We ran r²SCAN on a platinum-for-gallium substitution (PtGa) in L21 FeCo2Ga (substituted fraction x = 1/8) and found that its density of states within about 0.4 eV of the Fermi level is 0.460 states/eV per atom, its spin polarisation near the Fermi level is -25.93 %, its net spin moment of the cell is 44.66 μB and its largest spin moment on one atom is 3.015 μB. When substitutional zirconium (ZrY) in hcp yttrium (substituted fraction x = 1/36) is calculated with PBEsol, the density of states within about 0.4 eV of the Fermi level is 1.625 states/eV per atom.